DFT results

| Compound | Symmetry | Case | Theory | Remark | Result |
|---|---|---|---|---|---|
| rhombohedral BiHgAs (11-20) | R3m, rhombohedral | 6.0 Å film | GGA-PBEsol | - | surface energy 0.37 J/m2 |
| Y2CrMoCSi2 | Cm | (010) surface, 7.4 Å film | GGA-PBEsol | - | surface energy 2.31 J/m2 |
| MoSeTe | P63mc | - | LDA (VWN) | - | calculated band gap 0.64 eV |
| monoclinic Al2Ga2In3Sb7 | Cm, monoclinic | neutral In monovacancy (VIn) (site 2 of 3), 42-atom cell, from the pure elements | GGA-PBEsol | - | formation energy 1.83 eV |
| Ca2Zn2Bi3 | P-1 | neutral Bi vacancy (next to 3 Ca and 4 Zn), 28-atom cell | r²SCAN | - | mean outward shift of the defect site's first shell of neighbours -0.454 Å; largest shift of a host atom 2.300 Å |
| tetragonal InSc6YN8 | P4/mmm, tetragonal | neutral Sc monovacancy (VSc) (site 3 of 3), 32-atom cell, from the pure elements | PET-OMat-S (machine-learned potential) | - | formation energy 8.89 eV |
| tetragonal Sn5Mg2 (100) | P4/mbm, tetragonal | 5.2 Å film | WC | doubtful: it includes the strain energy of another functional's geometry | surface energy 0.63 J/m2 |
| NaO3Cl | P213 | (001) surface, 9.9 Å film | HSE | - | calculated smallest direct gap 6.999 eV |
| tetragonal AgRh4La2As3 | P-4m2, tetragonal | neutral Rh monovacancy (VRh) (site 1 of 3), 30-atom cell | r2SCAN+SOC | - | density of states within about 0.4 eV of the Fermi level 0.510 states/eV per atom |
| trigonal NiSiP2 | P3m1, trigonal | - | PBEsol+DMFT | - | calculated band gap 0.00 eV |
| trigonal PbI2 | P3m1, trigonal | 2D form, 2 layers | r²SCAN | - | ionization potential 6.54 eV |
| orthorhombic perovskite OsNaO3 | - | - | vdW-DF | - | density of states within about 0.4 eV of the Fermi level 0.632 states/eV per atom |
| Sr3Pt4Zn4 | I-43m | Ba substituting for Sr, 8.33% Ba | GGA-PBEsol | - | density of states within about 0.4 eV of the Fermi level 0.355 states/eV per atom |
| orthorhombic Mo3TaSe8 | Imm2, orthorhombic | Nb atom occupying a Mo lattice site (NbMo) (site 2 of 2), 1 in 6 | r2SCAN+D3(BJ) | - | density of states within about 0.4 eV of the Fermi level 0.454 states/eV per atom |
| tetragonal Ni2MoTi3 | P4/mmm, tetragonal | - | PET-OMat-S (machine-learned potential) | - | formation energy -0.31 eV/atom |
| orthorhombic Pt3Fe5 | Cmmm, orthorhombic | - | PBEsol+DMFT | - | largest lasting moment of a d shell in the paramagnet 2.538 μB; largest instantaneous moment of a d shell 2.788 μB |